DFT results

| Crystal | Case | Theory | Remark | ⁷¹Ga NMR quadrupolar coupling parameter C_Q [MHz] |
|---|---|---|---|---|
| amorphous InGaZnO4 cooled from the melt at 270 K/ps | Ga atom (bonded to 4 O; 3.36 Å from the defect) at interstitial H (charge +1; as a hydroxyl; nearest metals Zn at 2.6 Å, In at 2.6 Å, In at 2.7 Å, Ga at 3.4 Å and Ga at 3.4 Å) | LAK on r²SCAN geometries | such values missed their lab check; a learned potential made the glass; the sign means little, as η is near 1 | 12.6 |